Simulation summary

* HfRh7As2 (I4/mmm): DFT (r2SCAN) interband imaginary permittivity ε″ at 0.5 eV 57, interband imaginary permittivity ε″ at 0.75 eV 52, interband imaginary permittivity ε″ at 1 eV 41, interband imaginary permittivity ε″ at 1.25 eV 33, interband imaginary permittivity ε″ at 1.5 eV 31, interband imaginary permittivity ε″ at 2 eV 26
* CaYNiO4 (I4mm, No. 107): r2SCAN+U interband imaginary permittivity ε″ at 0.5 eV 3.7, interband imaginary permittivity ε″ at 0.75 eV 3.9, interband imaginary permittivity ε″ at 1 eV 3.7, interband imaginary permittivity ε″ at 1.25 eV 4.0, interband imaginary permittivity ε″ at 1.5 eV 5.4, interband imaginary permittivity ε″ at 2 eV 1.6
* BaPr2In2O7 (P42/mnm, No. 136): DFT (r2SCAN) volume per atom 15.1 Å³ per atom
* Hf6CoGe2 (P-62m, No. 189): DFT (r2SCAN) electric field gradient (EFG) Vzz at cobalt nuclei 9.77 ×10²¹ V/m², quadrupole asymmetry parameter for cobalt 0.00, size of the Co NMR quadrupolar coupling CQ 99.2 MHz, highest nuclear quadrupole resonance frequency of cobalt 21.3 MHz, electric field gradient (EFG) Vzz at germanium nuclei 5.65 ×10²¹ V/m², quadrupole asymmetry parameter for germanium 0.00